Simulation summary

In2AlSb3 (space group C2221) was studied in mTASK, where its theoretical VBM–CBM gap equals 1.20 eV. RhAsSe (space group P213) (constrained to the RhAsTe lattice) was studied in DD-RSH-CAM, where its theoretical VBM–CBM gap equals 1.08 eV. Within M06-SX, AgTaO3 (space group C2/m) is found to have a theoretical VBM–CBM gap of 3.69 eV. Within r²SCAN0, In5AsSb4 (space group I-4m2) (constrained to the Ga5AsSb4 lattice) is found to have a theoretical VBM–CBM gap of 1.82 eV.